r2SCAN+rVV10 predicts that LaNbV₂Se₅ (space group No. 1) has a magnetic moment of 0.0 μB per atom.
r2SCAN+rVV10 predicts that NbNi₃Se₅ (space group No. 8) (remark: the magnetic order is undecided) has a magnetic moment of 0.0 μB per atom.
r2SCAN+U predicts that HgNi₃O₄ (space group No. 164) has a magnetic moment of 0.0 μB per atom.
r2SCAN+rVV10 gives Si₂CO₂ (space group No. 143) a magnetic moment of 0.0 μB per atom.
r2SCAN predicts that Ag₂ScRuO₅ (space group No. 12) has a magnetic moment of 0.1 μB per atom.
r2SCAN+rVV10 gives La₂SbTe₂ (space group No. 72) a magnetic moment of 0.0 μB per atom.
r2SCAN gives Ba2Sc2Te5 (space group Pnma) a magnetic moment of 0.0 μB per atom.
r2SCAN gives Ti₂Fe₃Si (space group No. 194) a magnetic moment of 0.7 μB per atom.
PBE0 gives CrF₃ (chromium(III) fluoride) (space group No. 167) a magnetic moment of 0.0 μB per atom.
B3LYP gives Ta₃N₃SeS₂ (space group No. 162) a magnetic moment of 0.0 μB per atom.
r2SCAN gives Ba₂Fe₃PdAs₄ (space group No. 132) a magnetic moment of 0.2 μB per atom.
r2SCAN predicts that CaSiO₃ (calcium metasilicate) (space group No. 140) has a magnetic moment of 0.0 μB per atom.
r2SCAN+rVV10 predicts that Cu₂SnO₅ (space group No. 194) has a magnetic moment of 0.0 μB per atom.
r2SCAN+rVV10 gives SrCdSn (space group No. 186) a magnetic moment of 0.0 μB per atom.
r2SCAN gives LaVAs₂ (space group No. 129) a magnetic moment of 0.0 μB per atom.
HSE06 predicts that Na₈ZnMn₂O₃F₈ (space group No. 156) has a magnetic moment of 0.0 μB per atom.
r2SCAN gives Na3ZnMn2FeSc3O10 (space group Cm) a magnetic moment of 0.0 μB per atom.
r2SCAN predicts that Gd3In5S12 (space group P3m1) has a magnetic moment of 0.0 μB per atom.
r2SCAN+rVV10 gives Cu₂CoSe₃ (space group No. 12) a magnetic moment of 0.0 μB per atom.
r2SCAN predicts that Mn₇Co₉B₄ (space group No. 65) has a magnetic moment of 1.2 μB per atom.
r2SCAN gives VMn₂ (space group No. 164) a magnetic moment of 0.3 μB per atom.
r2SCAN gives InTaN (space group No. 46) a magnetic moment of 0.0 μB per atom.
r2SCAN+rVV10 predicts that Pb₃S (space group No. 193) has a magnetic moment of 0.0 μB per atom.
r2SCAN predicts that ScIrO₄ (space group No. 14) has a magnetic moment of 0.0 μB per atom.